When Ta2Sb in P4/nmm, tetragonal is calculated with r²SCAN, the density is 12.40 g/cm³, the energy above competing phases is 63 meV/atom, the cohesive energy is 6.27 eV/atom and the states at Fermi level is 0.37 per eV per atom. When La2CsPS2 in P63/mmc, hexagonal is calculated with r2SCAN+rVV10, the density is 4.56 g/cm³, the energy above competing phases is 3 meV/atom and the cohesive energy is 5.22 eV/atom. We ran r2SCAN+rVV10 on Sn2Se3 in C2/m and found that its density is 5.58 g/cm³, its energy above competing phases is 43 meV/atom, its cohesive energy is 3.42 eV/atom and its states at Fermi level is 0.14 per eV per atom. We ran r²SCAN on AlGe2 in I41/amd, tetragonal and found that its density is 4.06 g/cm³, its energy above competing phases is 126 meV/atom, its cohesive energy is 3.66 eV/atom and its states at Fermi level is 0.27 per eV per atom. We ran r²SCAN on V6Ag3C4 in P-31m and found that its density is 7.29 g/cm³, its energy above competing phases is 70 meV/atom, its cohesive energy is 5.55 eV/atom and its states at Fermi level is 0.49 per eV per atom. When Lu3AlO6 in Cmc21 is calculated with r²SCAN, the density is 8.67 g/cm³, the energy above competing phases is 29 meV/atom and the cohesive energy is 7.03 eV/atom. We ran r2SCAN+U+rVV10 on Al2Cu7O10 in P-1, triclinic and found that its density is 5.77 g/cm³ and its energy above competing phases is 87 meV/atom. When InTh5As4 in R-3m, rhombohedral is calculated with r²SCAN, the density is 9.24 g/cm³, the energy above competing phases is 67 meV/atom, the cohesive energy is 5.66 eV/atom and the states at Fermi level is 0.67 per eV per atom. We ran r²SCAN on ZnAlMoO4 in R3m and found that its density is 5.85 g/cm³, its energy above competing phases is 35 meV/atom and its cohesive energy is 5.49 eV/atom. We ran r²SCAN on SnAuPt4CoCa in P4/mmm, tetragonal and found that its density is 14.98 g/cm³, its energy above competing phases is 94 meV/atom, its cohesive energy is 5.01 eV/atom and its states at Fermi level is 0.33 per eV per atom. When Zr8Pb5C6 in P-6m2 is calculated with r²SCAN, the density is 8.70 g/cm³, the energy above competing phases is 16 meV/atom, the cohesive energy is 6.29 eV/atom and the states at Fermi level is 0.28 per eV per atom. When MoY6O12 in R-3, rhombohedral is calculated with r²SCAN, the density is 5.33 g/cm³, the energy above competing phases is -1 meV/atom and the cohesive energy is 6.95 eV/atom. We ran r²SCAN on Nb in P6/mmm, hexagonal and found that its density is 8.29 g/cm³, its energy above competing phases is 169 meV/atom, its cohesive energy is 6.26 eV/atom and its states at Fermi level is 1.08 per eV per atom. Experiment gives Nb (Im-3m) a density of 8.58 g/cm³ (298 K, from structural data). Experiment gives Nb (bcc, Im-3m) a cohesive energy of 173 kcal/mol, or 7.5 eV per atom (heat of sublimation). When Au2MnV in P4mm, tetragonal is calculated with r²SCAN, the density is 12.77 g/cm³, the cohesive energy is 3.89 eV/atom and the states at Fermi level is 0.53 per eV per atom. When PbW6Ta13 in I4/mmm, tetragonal is calculated with r2SCAN+rVV10, the density is 17.17 g/cm³, the energy above competing phases is 36 meV/atom, the cohesive energy is 8.13 eV/atom and the states at Fermi level is 0.87 per eV per atom. We ran r2SCAN+rVV10 on ZnMgCuTe3 in C2/m, monoclinic and found that its density is 5.38 g/cm³, its cohesive energy is 3.00 eV/atom and its states at Fermi level is 0.236 per eV per atom. When LiGeO2F in C2/m, monoclinic is calculated with r2SCAN+rVV10, the density is 4.38 g/cm³, the energy above competing phases is 85 meV/atom and the cohesive energy is 4.79 eV/atom. We ran r2SCAN+rVV10 on Sr2C13O2 in P321, trigonal and found that its density is 2.93 g/cm³, its energy above competing phases is 102 meV/atom, its cohesive energy is 7.07 eV/atom and its states at Fermi level is 0.06 per eV per atom. We ran r²SCAN on Zr2GeSiSe2 in Immm and found that its density is 6.44 g/cm³, its energy above competing phases is 101 meV/atom, its cohesive energy is 5.25 eV/atom and its states at Fermi level is 0.19 per eV per atom. When Cu2PoO4 in I41/a, tetragonal is calculated with r2SCAN+U+rVV10, the density is 8.51 g/cm³ and the energy above competing phases is -12 meV/atom. When Ge2Se3S in P2 is calculated with r²SCAN, the density is 4.32 g/cm³, the energy above competing phases is 26 meV/atom and the cohesive energy is 3.35 eV/atom. When BiGeSe2I in C2/m, monoclinic is calculated with r2SCAN+D4, the density is 6.17 g/cm³ and the energy above competing phases is 67 meV/atom. When Sc2OSe2 in C2/m, monoclinic is calculated with r²SCAN, the density is 4.32 g/cm³, the energy above competing phases is 44 meV/atom and the cohesive energy is 5.75 eV/atom. When B11C3N10 in P-6m2 is calculated with r²SCAN, the density is 2.16 g/cm³, the energy above competing phases is 44 meV/atom and the cohesive energy is 6.88 eV/atom.